Simulation summary

Calculations on the (100) surface of BaPdCuSb2 (P4/nmm) (9.3 Å film) with r2SCAN yield a workfunction of 3.79 eV.
With HSEsol, we obtain for a film with its surfaces parallel to the (110) planes of Cs2TlMnCl6 (≈8-Å-thick layer with the outermost Cl substituted by Br, indices in the ordered crystal's lattice basis) (remark: doubtful: this k-mesh is coarse for a metal) a workfunction of 5.93 eV.
Calculations on a cubic WPd12(001) slab (No. 204) (film thickness 3.7 Å) with BLYP yield a workfunction of 4.36 eV.
Calculations on a neutral tantalum-on-tungsten antisite (Ta_W) (site 1 of 2) in a sheet of Ta2W2MoS10 (calculated in a cell of 30 atoms) with HSE06 yield a workfunction of 5.95 eV.